Calculated properties

tetragonal IrO2 (space group P42/mnm, #136) ([100]–[001] shear strain: +2.25%) was studied in r2SCAN+SOC, where its density of states within about 0.2 eV of the Fermi energy equals 0.456 states/eV per atom, its E(ε) − E(0) equals 1.942 meV per atom and its shear stress equals 2.595 GPa.
Within SG4, monoclinic Ni3Se4 (space group C2/m, #12) (constrained to the Pd3Se4 lattice) is found to have a density of states within about 0.2 eV of the Fermi energy of 0.723 states/eV per atom.
rhombohedral Zr5N4 (space group R-3m, #166) (P = 15 GPa) was studied in HLE17, where its density of states within about 0.2 eV of the Fermi energy equals 0.460 states/eV per atom.
Within hybrid DFT (HSE06), trigonal CuZrN2 (space group P3m1, #156) is found to have a density of states within about 0.2 eV of the Fermi energy of 0.652 states/eV per atom, a Fermi velocity averaged over the Fermi surface of 3.110 10⁵ m/s, a G_VRH of 42.87 GPa, a Hill-averaged Young's modulus of 119.4 GPa, an elastic modulus C11 of 269.2 GPa and an elastic modulus C12 of 212.4 GPa.
Within AM05, SrAlBr6 (space group Fm-3m) is found to have a density of states within about 0.2 eV of the Fermi energy of 1.111 states/eV per atom, an elastic modulus C11 of 55.73 GPa, an elastic modulus C12 of 4.43 GPa and an elastic modulus C44 of -1.71 GPa.
hexagonal MgZnGe (space group P63/mmc, #194) was studied in DFT (r2SCAN), where its density of states within about 0.2 eV of the Fermi energy equals 0.117 states/eV per atom.
tetragonal URuGa5 (space group P4/mmm, #123) ([110]–[001] shear strain: +1.2%) was studied in hybrid DFT (HSE06) (remark: not the ground state), where its density of states within about 0.2 eV of the Fermi energy equals 0.320 states/eV per atom, its spin polarisation near the Fermi level equals -18.07 % and its max. atomic spin moment m_s equals 1.845 Bohr magnetons.
Within DFT-PBEsol, tetragonal Al4NbC5 (space group I4/m, #87) (constrained to the Hf4NbC5 lattice) is found to have a density of states within about 0.2 eV of the Fermi energy of 0.553 states/eV per atom.